DFT results

Cd2Au2YMg (P-3m1) was studied in DFT (LDA), where its volume equals 20 Å³/atom.

Hg2Cu3 (C2/m) was studied in BEEF-vdW, where its volume equals 17 Å³/atom.

Within SG4, AlGa3In2P6 (P-4m2) is found to have a volume of 22 Å³/atom.

Within PET-OMat-S (machine-learned potential), Al4NP2As (P-4m2) is found to have a volume of 18 Å³/atom.

CNH6F (R3m) was studied in rVV10, where its volume equals 8 Å³/atom.

Within GFN1-xTB (tight binding), AlIn6P7 (I-4m2) is found to have a volume of 26 Å³/atom.

Within PET-OMat-S (machine-learned potential), Heusler InPd2Mg is found to have a volume of 17 Å³/atom.

Within DFT (PBEsol), EuAgSn3 (I4mm) is found to have a volume of 27 Å³/atom.

Within r2SCAN+D3(BJ)-ATM, Al2ScYN4 (P4mm) is found to have a volume of 11 Å³/atom.

Within DFT (r2SCAN), Pb4GeTe5 (Immm) is found to have a volume of 33 Å³/atom.

Al2PtTa (Cmmm) was studied in PET-OMat-S (machine-learned potential), where its volume equals 16 Å³/atom.

AlSc4AgSe8 (P-42m) was studied in SevenNet-l3i5 (machine-learned potential), where its volume equals 31 Å³/atom.